Computed values

β-gallium(III) oxide, substitutional As impurity at the O site, O site type: 4 × Ga at mean 2.01 Å, spin polarization 0 μB at q = +5 and 1 μB at q = +4
functional: HISS
remark: it has rearranged away from the named sites; the same atoms are lower as another defect; one charge is never the lowest (negative U); an unsure charge correction; from an extrapolated curve; such barriers missed their lab check, and real ones can be far lower
classical thermal barrier for electron capture from the 1D configuration-coordinate model, starting charge state +5: 0.02 eV
E$_{b}$ (Marcus), electron capture, q = +5: 0.01 eV